Calculated properties

Calculations on O in an interstitial position neighboring O in an interstitial position in 4H-SiC (4H polytype, charge -1, spin 1/2, about C1 symmetry, nucleus: Si with 2 O at 1.63 to 1.75 Å and 3 C at 1.87 to 1.95 Å, 1.95 Å from the atom with the most spin) with r2SCAN on HSE06 geometries (remark: this charge is never the stable one; the isotropic part lacks core polarization) yield an isotropic ²⁹Si hyperfine coupling a of 13.0 MHz and an axial ²⁹Si hyperfine coupling b (A∥ = a + 2b) of -3.95 MHz.
Calculations on interstitial Fe diffusion in InGaZnO4 in P2/m, No. 10 (with its cations ordered, path: the lowest for long-range travel along one line, charge +2) with DFT (PBEsol) (remark: a rival form or path lies close; not checked against measurements) yield a migration volume (positive if pressure raises the barrier) of -3.0 Å³.
With G0W0 from r2SCAN + r2SCAN+rVV10 relaxation energies, we obtain for Ru on Cd's site in wurtzite CdSe in P63mc (remark: spin-orbit coupling matters here, and is left out; less sure for a partly filled d or f shell; not converged with the cell's size; not checked against measurements) a transition level above valence band (+2/+1) of 0.73 eV.
With transition-state theory on optB88-vdW//r2SCAN+rVV10, we obtain for the reaction MoO2Cl2 → MoO2Cl* + Cl* at a full inhibitor layer of acetylacetone (enol) (bound by Hacac → C5H7O2* + ½ H2; 2.5 per nm²) on bare Ru(0001) (1.57 nm² cell, gas at 10 Pa) (remark: not checked against measurements; from a constrained structure, not a true saddle; the top may be a constrained point on the way into the layer; with estimated vibrations) a log10 of the rate constant of the reaction from the adsorbed state in s⁻¹ (400 °C) of 9.6.
Calculations on dissociative electron attachment to gas-phase ZrF2Cl2 yielding F⁻ and ZrFCl2 with ωB97M-V//ωB97X-D3(BJ) (remark: not checked against measurements) yield a thermochemical threshold energy at 0 K of 3.21 eV.
With r2SCAN meta-GGA, we obtain for an O atom (bonded to 1 In, 1 Ga and 2 Zn; 2.94 Å from the defect) at an O vacancy holding one H (charge +1; as H on metal; the missing O was bonded to 3 In and 1 Zn; nearest metals Zn at 1.9 Å, In at 2.1 Å, In at 2.5 Å, In at 2.6 Å and Zn at 3.5 Å) in amorphous In-Ga-Zn-O (In:Ga:Zn = 2:1:1) (remark: such values missed their lab check; a learned potential made the glass) a quadrupole coupling C_Q of ¹⁷O of 2.73 MHz and a field-gradient asymmetry η of 0.65.
With r2SCAN+rVV10//rev-vdW-DF2, we obtain for Cu(CH3C(CH2)CH3)* → Cu* + CH3C(CH2)CH3* on θ-CuAl2(001) (Al termination) (remark: this method puts whole depositions too far uphill; the surface itself rearranges) a reaction energy (each species adsorbed separately) of -0.09 eV.
With ωB97M-V//ωB97X-D3(BJ), we obtain for the gas-phase dissociative electron attachment e⁻ + TiCl3(OtBu) → TiCl3⁻ + OtBu (remark: not checked against measurements) a thermochemical threshold energy at 0 K of 1.85 eV.
With detailed balance with unit sticking on optB88-vdW//rev-vdW-DF2, we obtain for Ni(iPr-amd)2 adsorbed on Si-terminated NiSi2(111) (iPr-amd: N,N'-diisopropylacetamidinate) (remark: the same calculation in rev-vdW-DF2 missed its lab check on binding energies) a log10 of the desorption rate constant in s⁻¹ (200 °C) of -13.7, a log10 of the desorption rate constant in s⁻¹ (300 °C) of -7.6 and a log10 of the desorption rate constant in s⁻¹ (400 °C) of -3.3.
With r2SCAN meta-GGA, we obtain for the bound Cl–vacancy pair, with the vacancy on the Ti site, in TiSi2 in Fddd, No. 70 (remark: not checked against measurements) a log10 of the vacancies per host atom needed to trap half of the Cl (100 °C) of -36.2, a log10 of the vacancies per host atom needed to trap half of the Cl (400 °C) of -20.4 and a log10 of the vacancies per host atom needed to trap half of the Cl (800 °C) of -13.1.
Calculations on F in an interstitial position neighboring a substitutional C impurity in Si (charge +1, C1 but nearly Cs symmetry, local vibrational mode: the 2nd highest of 4) with r2SCAN meta-GGA yield a harmonic wavenumber of 618 cm-1, a harmonic wavenumber (64-site cell, one k-point) of 617 cm-1, a harmonic wavenumber (¹³C in place of ¹²C at the defect's C) of 601 cm-1 and a harmonic wavenumber (³⁰Si in place of ²⁸Si at a Si 2.00 Å from the defect's C) of 616 cm-1.
With DFT (PBEsol), we obtain for a substitutional Cu impurity in Mo (remark: this method missed its lab check) a change in formation energy at a hydrostatic volume change of -1.5% of -84 meV, a change in formation energy at a hydrostatic volume change of +1.5% of 76 meV, a change in formation energy at -2% biaxial strain in the (110) plane of -139 meV, a change in formation energy at +2% biaxial strain in the (110) plane of 92 meV, a change in formation energy at -1% strain under uniaxial stress along [100] of -33 meV and a change in formation energy at +1% strain under uniaxial stress along [100] of 18 meV.